Simulation summary

crystal  symmetry  system  functional  remark  result
tetragonal SrTiO$_{3}$  -  V$_{\mathrm{Ti}}$ center  DFT-HSE06  sensitive to the host's soft mode; the perfect host can distort, which the reference lacks; v_Ti can rearrange into a lower defect; shallow levels aren't counted  most negative stable charge state -4 e
orthorhombic CsNbB$_{2}$O$_{6}$  #31  F$_{\mathrm{O}}$ center, 2a (0, 0.94, 0.39), allowed μ$_{i}$ giving the lowest defect ΔH$_{f}$  r²SCAN with HSE06 band edges  further charges may be stable; Its formation energy is below zero at every Fermi level, so either the crystal takes up this defect in bulk, or a competing phase that would limit it isn't listed  charge-state +1 formation energy (E$_{F}$ at the VB maximum) -3.83 eV; charge-state 0 formation energy (E$_{F}$ at the VB maximum) -0.13 eV
In2AlF5  I4mm  -  r²SCAN+rVV10  -  first-neighbor distance r(Al–F) 1.70 Å; first-neighbor distance r(In–F) 2.56 Å
delafossite CuScO2  R-3m  Co on Sc's site  DFT-HSE06  -  trap level E$_{t}$ − E$_{v}$ (0/-1) 0.33 eV; trap depth E$_{c}$ − E$_{t}$ (0/-1) 3.27 eV
monoclinic SrNb$_{2}$O$_{6}$ (strontium niobium oxide)  #12  (20$\bar{1}$) slab, terminated by O over Nb  DFT-r2SCAN  -  offset of occupied surface levels above the VB edge 0.61 eV; isotropic surface stress f (tensile positive) -0.6 N/m
HfO2  Pca21  Ta on Hf's site next to Y on Hf's site  PBE0  some electrons of Ta_Hf–Y_Hf(-5) may be the host's own; Ta_Hf–Y_Hf(-5) may not be converged; some electrons of Ta_Hf(-4) may be the host's own  E$_{b}$ for Ta$_{\mathrm{Hf}}^{-4}$ + Y$_{\mathrm{Hf}}^{-1}$ -> (Ta$_{\mathrm{Hf}}$-Y$_{\mathrm{Hf}}$)$^{-5}$ (energy cost of separating the pair) -0.40 eV
triclinic RbSbBrF$_{3}$ (001)  #2  terminated by F over Rb  DFT-r2SCAN  -  calculated E$_{g}$(surface) 4.19 eV
tetragonal Be$_{2}$TeS  #122  H$_{\mathrm{i}}$ center, in the growth regime where the defect forms most readily  r²SCAN with HSE06 band edges  -  energy of defect formation with the Fermi level at the gap centre 2.15 eV